crystal & space group & theory & magnetic moment per atom [μ_B/atom] \\
\hline
Co2PtPd8 & C2/m & optPBE-vdW & 0.62 \\